KTi2CO2 [P63/mmc] was studied in r2SCAN meta-GGA, where its bulk modulus equals 162 GPa.
Ba4Sr2Mg2MnTiMo2O18 [Immm] was studied in r2SCAN+U, where its bulk modulus equals 145 GPa.
TcIn7Ga24P32 [P-43m] was studied in r2SCANh, where its magnetic moment equals 0.00 μB per atom.
Within r2SCAN meta-GGA, Sc5SiN5 [P4/mmm] is found to have a shear modulus of 154 GPa and a Young's modulus of 367 GPa.
KPd2 [Cmcm] was studied in r2SCAN meta-GGA, where its shear modulus equals 21 GPa and its Young's modulus equals 56 GPa.
In experiments on In2Ge2O7 (C2/m), the band gap is 4.43 eV. Within HSE06 hybrid DFT, thortveitite-type indium germanate is found to have a theoretical band gap of 3.87 eV.
SrRuO4 [I41/a] was studied in r2SCAN meta-GGA, where its density equals 4.80 g/cm³, its energy above competing phases equals -2 meV/atom and its cohesive energy equals 5.05 eV/atom.
Within r2SCAN meta-GGA, PtBe12 [I4/mmm] is found to have a bulk modulus of 138 GPa.
Experimentally, Cu2FeSiS4 (Pmn21) has a density of 3.85 g/cm³ (orthorhombic, calculated from X-ray cell). wurtz-stannite Cu2FeSiS4 was studied in r2SCAN meta-GGA, where its density equals 3.94 g/cm³, its energy above competing phases equals -9 meV/atom and its cohesive energy equals 4.18 eV/atom.
Sc5O4N2 [P-3m1] was studied in r2SCAN meta-GGA, where its volume equals 11.4 Å³ per atom.
Within r2SCAN meta-GGA, Fe5Pt2 [I4/mmm] is found to have a density of 12.27 g/cm³, an energy above competing phases of 85 meV/atom, a cohesive energy of 5.10 eV/atom and a states at Fermi level of 0.60 per eV per atom.
Within r2SCAN+rVV10, Be4AsPI2 [I-42m] (face: (0 0 1)) (remark: with most of the surface rearranged) is found to have a mean surface energy of the equilibrium shape of 0.51 J/m², a share of the equilibrium shape on its main form of face of 43 %, a flatness of the equilibrium shape of 1.62, an elongation of the equilibrium shape of 1, a sphericity of the equilibrium shape of 0.86 and a formation energy of a 5 nm particle of -0.205 eV per atom.